When an ordered monolayer of the amine C12H27N (R-NH2 → RNH2*, R = dodecyl) on adsorbate-free Mo(110) surface (grafting density 4.09 molecules/nm², 2 per simulation cell) is calculated with rev-vdW-DF2 (remark: this kind of calculation missed its lab check), the monolayer thickness (from the uncoated surface's top atom to the molecules', not counting H) is 12.8 Å. When an ordered monolayer of the phosphonic acid C4H11O3P (R-PO(OH)2 → RPO3H* + ½ H2, R = butyl) on adsorbate-free W(110) surface (grafting density 4.04 molecules/nm², 2 per simulation cell) is calculated with rev-vdW-DF2 (remark: this kind of calculation missed its lab check), the monolayer thickness (from the uncoated surface's top atom to the molecules', not counting H) is 7.0 Å. When an ordered monolayer of the sulfonic acid C18H38O3S (R-SO3H → RSO3* + ½ H2, R = octadecyl) on adsorbate-free Cu(111) surface (grafting density 3.64 molecules/nm², 1 per simulation cell) is calculated with rev-vdW-DF2 (remark: this kind of calculation missed its lab check), the monolayer thickness (from the uncoated surface's top atom to the molecules', not counting H) is 17.2 Å. We ran rev-vdW-DF2 on an ordered monolayer of the thiol C12H10S (R-SH → RS* + H*, R = biphenyl-4-yl, H* on a surface anion) on bare Cu2O(111) (4.84 molecules per nm², 3 per cell) (remark: this kind of calculation missed its lab check; a non-stoichiometric surface may be more stable; the molecules pull a cation off the surface, and may etch it) and found that its monolayer thickness (from the uncoated surface's top atom to the molecules', not counting H) is 9.8 Å. When an ordered monolayer of the thiol C6HF5S (R-SH → RS* + H*, R = pentafluorophenyl, H* on a surface anion) on clean α-Al₂O₃(0001) surface (grafting density 2.04 molecules/nm², 2 per simulation cell) is calculated with rev-vdW-DF2 (remark: this kind of calculation missed its lab check; a surface atom has sunk, which raises the work function, and another form may be as low), the monolayer thickness (from the uncoated surface's top atom to the molecules', not counting H) is 4.5 Å. When an ordered monolayer of the phosphonic acid C18H39O3P (R-PO(OH)2 → RPO3H* + ½ H2, R = octadecyl) on adsorbate-free Au(111) surface (grafting density 3.43 molecules/nm², 1 per simulation cell) is calculated with rev-vdW-DF2 (remark: this kind of calculation missed its lab check; without the herringbone reconstruction), the monolayer thickness (from the uncoated surface's top atom to the molecules', not counting H) is 17.2 Å. When an ordered monolayer of the thiol C11H24S (R-SH → RS* + H*, R = undecyl, H* on a surface anion) on clean anatase TiO₂(101) surface (grafting density 3.45 molecules/nm², 2 per simulation cell) is calculated with rev-vdW-DF2 (remark: this kind of calculation missed its lab check; protons moved, so the layer isn't quite the equation's product), the monolayer thickness (from the uncoated surface's top atom to the molecules', not counting H) is 10.3 Å. When an ordered monolayer of the sulfonic acid C6H6O3S (R-SO3H → RSO3* + H*, R = phenyl, H* on a surface anion) on bare monoclinic HfO2(-111) (4.58 molecules per nm², 2 per cell) is calculated with rev-vdW-DF2 (remark: this kind of calculation missed its lab check), the monolayer thickness (from the uncoated surface's top atom to the molecules', not counting H) is 6.1 Å. We ran rev-vdW-DF2 on an ordered monolayer of the phosphonic acid C12H24F3O3P (R-PO(OH)2 → RPO3H* + ½ H2, R = 12,12,12-trifluorododecyl) on adsorbate-free Ru(0001) surface (grafting density 3.97 molecules/nm², 1 per simulation cell) (remark: this kind of calculation missed its lab check) and found that its monolayer thickness (from the uncoated surface's top atom to the molecules', not counting H) is 15.2 Å. When an ordered monolayer of the sulfonic acid C10H5F17O3S (R-SO3H → RSO3* + H*, R = 1H,1H,2H,2H-perfluorodecyl, H* on a surface anion) on WO₃(001) (monoclinic, clean surface) (grafting density 1.84 molecules/nm², 1 per simulation cell) is calculated with rev-vdW-DF2 (remark: this kind of calculation missed its lab check; protons moved, so the layer isn't quite the equation's product), the monolayer thickness (from the uncoated surface's top atom to the molecules', not counting H) is 7.7 Å. When an ordered monolayer of the phosphonic acid C12H27O3P (R-PO(OH)2 → RPO3H* + ½ H2, R = dodecyl) on adsorbate-free Ag(111) surface (grafting density 4.63 molecules/nm², 1 per simulation cell) is calculated with rev-vdW-DF2 (remark: this kind of calculation missed its lab check), the monolayer thickness (from the uncoated surface's top atom to the molecules', not counting H) is 15.4 Å. When an ordered monolayer of the thiol C12H26S (R-SH → RS* + ½ H2, R = dodecyl) on adsorbate-free Pt(111) surface (grafting density 3.75 molecules/nm², 1 per simulation cell) is calculated with rev-vdW-DF2 (remark: this kind of calculation missed its lab check), the monolayer thickness (from the uncoated surface's top atom to the molecules', not counting H) is 12.1 Å. We ran rev-vdW-DF2 on an ordered monolayer of the alkyne C14H26 (Si-H* + R-C≡CH → Si-CH=CHR*, R = dodecyl) on (2×1)-reconstructed Si(100) surface with each dimer atom capped by a single H (grafting density 3.38 molecules/nm², 2 per simulation cell) (remark: this kind of calculation missed its lab check) and found that its monolayer thickness (from the uncoated surface's top atom to the molecules', not counting H) is 10.9 Å. We ran rev-vdW-DF2 on an ordered monolayer of the thiol C4H10S (R-SH → RS* + ½ H2, R = butyl) on adsorbate-free Ta(110) surface (grafting density 4.35 molecules/nm², 1 per simulation cell) (remark: this kind of calculation missed its lab check) and found that its monolayer thickness (from the uncoated surface's top atom to the molecules', not counting H) is 6.2 Å. When an ordered monolayer of the alkyne C14H26 (R-C≡CH → RCC* + ½ H2, R = dodecyl) on bare TiN(100) surface (grafting density 4.48 molecules/nm², 2 per simulation cell) is calculated with rev-vdW-DF2 (remark: this kind of calculation missed its lab check), the monolayer thickness (from the uncoated surface's top atom to the molecules', not counting H) is 15.4 Å. We ran rev-vdW-DF2 on an ordered monolayer of the thiol C12H10S (R-SH → RS* + H*, R = biphenyl-4-yl, H* on a surface anion) on ZrO₂(1̄11) (monoclinic, clean surface) (grafting density 2.25 molecules/nm², 1 per simulation cell) (remark: this kind of calculation missed its lab check) and found that its monolayer thickness (from the uncoated surface's top atom to the molecules', not counting H) is 5.8 Å. When an ordered monolayer of the aminosilane C12H29NSi (O-H* + R-SiMe2(NMe2) → O-SiMe2R* + HNMe2, R = octyl) on α-quartz SiO₂(0001) slab with a geminal hydroxyl coverage of 9.7 OH/nm² (grafting density 2.44 molecules/nm², 2 per simulation cell) is calculated with rev-vdW-DF2 (remark: this kind of calculation missed its lab check), the monolayer thickness (from the uncoated surface's top atom to the molecules', not counting H) is 7.3 Å.